Computed values

FePt₂Pd (Pmmm, orthorhombic), on the lattice of FePt2Ni by HISS => net spin moment 1.14 μB per atom
Ga₂AlN₃ (C222, orthorhombic) by PBEsol => polycrystalline transverse sound velocity 4.596 km/s, Debye temperature Θ_D from the average sound velocity 682.7 K
Rb2TeO4 (I4/mmm) by r2SCAN => C13 26.50 GPa, C33 85.83 GPa, C44 16.43 GPa, Poisson's ratio (Voigt–Reuss–Hill average) 0.259, aggregate compressional wave velocity V_P 4.674 km/s, polycrystalline transverse sound velocity 2.666 km/s
α-N (Pa3̄, cubic) by r2SCAN+D3(BJ) => total-energy difference E − E_P63/mmc -10.17 meV/atom
Sr₄CuO₅ (I4/m, tetragonal) by r2SCAN => volume 15.7 Å3/atom
CdHfF₆ (Fm3̄m, cubic) by PET-OMAD-S (machine-learned potential) => volume 18.6 Å3/atom
LaFeSe₃ (Pnma, orthorhombic), spins alternating (010) planes by HSE06 => net spin moment 0.00 μB per atom
BaCrF₆ (Fm3̄m, cubic), on the lattice of SrCrF6 by HSE12s => net spin moment 0.25 μB per atom
Al by WC => density of states within about 0.2 eV of the Fermi energy 0.412 states/eV per atom, mean carrier speed at the Fermi energy 14.30 10⁵ m/s, arithmetic mean of the Voigt and Reuss shear moduli 29.98 GPa, Young's modulus (Voigt–Reuss–Hill average) 79.99 GPa, total-energy difference E − E_Pm3̄n -77.90 meV/atom, Poisson's ratio (Voigt–Reuss–Hill average) 0.334; vs measured: shear modulus = 26 GPa (bulk), Young's modulus = 70.3 GPa (isotropic), Poisson's ratio = 0.33 (>99.5% pure)
K₂CdTiO₄ (I4̄, tetragonal), +1.12% shear strain between [001] and [110] by PBEsol => calculated smallest valence-to-conduction band gap at the same k-point 3.313 eV
CaPb₂Hf₃O₉ (Cmmm, orthorhombic), at 3 GPa by r2SCAN (remark: doubtful) => hole eff. mass (directional harmonic avg.) 1.648 mₑ
VZrCN (R3m, rhombohedral), -1% uniaxial strain along [0001] by SevenNet-l3i5 (machine-learned potential) => E(ε) − E(0) 1.209 meV/atom, applied uniaxial stress (σ > 0 for tension) -3.655 GPa
tetragonal BaTiO3 (P4mm), +1.2% uniaxial strain along [110] by vdW-DF-C09 => E(ε) − E(0) 1.660 meV/atom, applied uniaxial stress (σ > 0 for tension) 3.314 GPa
Zn6SSe2Te3 (Amm2) by PBEsol => formation energy from the elements -0.52 eV per atom
PtRu₅Al₆ (Cmmm, orthorhombic) by MACE-MPA-0 (machine-learned potential) => bulk modulus K 213 GPa
Rh3Zn2As (P-3m1) by PBEsol => frequency of the lowest Γ-point optical mode (negative values denote imaginary frequencies) 119.6 1/cm
Hg3ZnSe4 (Amm2), +1.5% biaxial strain in the (100) plane, other dimensions held by HSE06 => calculated smallest valence-to-conduction band gap at the same k-point 0.201 eV
MgRuCo₂C (P4/mmm, tetragonal), +3% biaxial strain in the (001) plane by PBEsol => density of states within about 0.2 eV of the Fermi energy 0.966 states/eV per atom, DOS spin polarization near E_F -73.17 %, largest atomic spin magnetic moment 0.947 Bohr magnetons, MAE (positive for easy axis) -0.070 meV/atom, magneto-crystalline anisotropy energy (MAE) per volume (positive values favour an easy axis) -0.949 MJ/m³, orbital part of the moment on the most strongly magnetic element 0.023 Bohr magnetons
C14H10B2Cl4O4 (P-1) by rVV10 (remark: doubtful) => electron band mass 3.99 mₑ
Cu3Au-type Mn₃Ge by PBEsol+SOC => net spin moment 1.78 μB per atom; vs measured: Mn3Ge (D0_22, I4/mmm): saturation moment per atom = 0.23 μB (298 K, composition Mn3.4Ge)
ferroelectric LiTaO₃ (R3c, rhombohedral), -1% uniaxial strain along [1-100] by r2SCAN => calculated band gap E_g 4.28 eV; vs measured: unstrained LiTaO3 (R3c): band gap = 4.7 eV
MoFeCo₄Al₂ (R3̄m, rhombohedral) by r2SCAN => density of states within about 0.2 eV of the Fermi energy 0.319 states/eV per atom, largest atomic spin magnetic moment 3.001 Bohr magnetons
CrGa (Fd-3m) by r2SCAN+rVV10 => net spin moment 0.00 μB per atom
LuNiIn₂ (Cmcm, orthorhombic) by r2SCAN => calculated band gap E_g 0.00 eV